Crystal & Case & Functional & Remark & Result \\
\hline
MeCHO adsorbed on bare TiN(100) & non-dissociative adsorption, θ = 0.86 nm⁻² & vdW-DF2 & - & d$_{min}$(O_ads-Ti_surf) 1.85 Å \\
EtOH adsorbed on hydroxylated anatase TiO2(001), with 4.7 terminal OH per nm² & non-dissociative adsorption, θ = 0.78 nm⁻² & r²SCAN+rVV10 & the real surface's reconstruction is left out & d$_{min}$(O_ads-Ti_surf) 2.16 Å; largest-magnitude change in C-O bond length on adsorption (signed) 0.026 Å; largest-magnitude change in C-H bond length on adsorption (signed) -0.011 Å \\
O atom adsorbed on the clean Ti(0001) surface & coverage of 0.84 nm⁻² & RPBE & the slab's magnetism is unchecked & d$_{min}$(O_ads-Ti_surf) 1.95 Å \\
O adatom on clean TiC(100) & coverage of 0.82 nm⁻² & rev-vdW-DF2 & - & d$_{min}$(O_ads-Ti_surf) 2.11 Å \\